Simulation summary

formula  space group  functional  result
CuCoF6  #15  r2SCAN+U  theoretical band-gap energy 1.43 eV
Fe2NiBe3  #194  DFT-PBE  density ρ 5.93 g/cm3; decomposition energy ΔE_d (compound minus competing phases) 68 meV per atom; cohesive energy per atom 4.52 eV atom⁻¹; density of states at the Fermi level 0.66 per eV per atom
La7Rh3  #186  DFT-r2SCAN  magnetic moment per atom 0.00 Bohr magnetons per atom
Li2Sc  P6/mmm  DFT-PBE  theoretical band-gap energy 0.00 eV
CNSeCl  Pnma  PBE+D3  theoretical minimum direct band gap 1.83 eV
sulvanite-type Cu3TaS4  #215  r2SCANh  cell volume per atom 20.9 A^3/atom
Ni2FeCl7  #12  r2SCAN+rVV10  magnetic moment per atom 0.00 Bohr magnetons per atom
PtPoO4  Pbcn  r2SCAN+rVV10  cell volume per atom 12.3 A^3/atom